DFT results

Compound	Symmetry	Theory	Result
GeSi2N4	R-3, rhombohedral	r²SCAN	mass density 3.99 g/cm3; energy above the lowest-energy combination of other phases -4 meV per atom; cohesive energy 5.54 eV/atom
Cs2NaCrF6	R-3m, rhombohedral	r²SCAN+U	mass density 4.45 g/cm3; energy above the lowest-energy combination of other phases -41 meV per atom
ZrCoBi2	P3m1	r²SCAN	mass density 10.05 g/cm3; energy above the lowest-energy combination of other phases 165 meV per atom; cohesive energy 3.90 eV/atom; electronic density of states at the Fermi level N(EF) 0.10 per eV per atom
Er7Os4Ag3	P4/mmm	r²SCAN	mass density 12.95 g/cm3; energy above the lowest-energy combination of other phases 22 meV per atom; electronic density of states at the Fermi level N(EF) 0.37 per eV per atom
Co3Pt	P21/m, monoclinic	r²SCAN	mass density 12.75 g/cm3; cohesive energy 4.99 eV/atom; electronic density of states at the Fermi level N(EF) 0.812 per eV per atom
NaLa2Sb2Se2I	P4/nmm, tetragonal	r²SCAN+rVV10	mass density 6.02 g/cm3; cohesive energy 4.41 eV/atom; electronic density of states at the Fermi level N(EF) 0.066 per eV per atom
Mo2PdB2	Pmmn	r²SCAN	mass density 9.45 g/cm3; energy above the lowest-energy combination of other phases 52 meV per atom; cohesive energy 5.92 eV/atom; electronic density of states at the Fermi level N(EF) 0.50 per eV per atom
Ni6ZnGa3	P21/m	r²SCAN	mass density 9.04 g/cm3; energy above the lowest-energy combination of other phases 43 meV per atom; cohesive energy 4.07 eV/atom; electronic density of states at the Fermi level N(EF) 0.48 per eV per atom
GdAg12Cd5AlSn5Te12Se12	C2, monoclinic	r²SCAN+rVV10	mass density 5.97 g/cm3; energy above the lowest-energy combination of other phases 80 meV per atom; cohesive energy 3.13 eV/atom
AuVO3	Imma, orthorhombic	r²SCAN	mass density 5.86 g/cm3; cohesive energy 5.00 eV/atom
KLa7Pt2Rh2Te6	P-3m1, trigonal	r²SCAN+rVV10	mass density 7.17 g/cm3; energy above the lowest-energy combination of other phases 50 meV per atom; cohesive energy 5.34 eV/atom; electronic density of states at the Fermi level N(EF) 0.48 per eV per atom
GaSn2Bi	I-42d, tetragonal	r²SCAN+rVV10	mass density 6.44 g/cm3; energy above the lowest-energy combination of other phases 52 meV per atom; cohesive energy 3.08 eV/atom; electronic density of states at the Fermi level N(EF) 0.09 per eV per atom
Ba5Sr3Ca8Si8	P4mm, tetragonal	r²SCAN+rVV10	mass density 3.19 g/cm3; energy above the lowest-energy combination of other phases 25 meV per atom; cohesive energy 3.58 eV/atom
V2PtC	P63/mmc, hexagonal	r²SCAN	mass density 10.96 g/cm3; energy above the lowest-energy combination of other phases 21 meV per atom; cohesive energy 6.30 eV/atom; electronic density of states at the Fermi level N(EF) 0.56 per eV per atom
Sr5GdMg6O11N	P-1, triclinic	r²SCAN	mass density 4.88 g/cm3; energy above the lowest-energy combination of other phases 128 meV per atom; cohesive energy 5.22 eV/atom
Si7N8	Imm2, orthorhombic	r²SCAN	mass density 2.91 g/cm3; energy above the lowest-energy combination of other phases 208 meV per atom; cohesive energy 5.72 eV/atom